Computed values

Formula & Symmetry & Theory & Result \\
\hline
CrThSe3 & No. 62 & HSE06 & calculated energy gap 1.62 eV \\
CaLaMgIn & No. 216 & r2SCAN & volume-normalized absorption cross section of a small nanosphere in water (400–700 nm) 23 μm²/μm³; volume-normalized absorption cross section of a small nanosphere in water (700–1350 nm) 5.7 μm²/μm³ \\